N12 predicts that triclinic SrCaIrAuIn4 (P1) has a calculated band gap of 0.00 eV.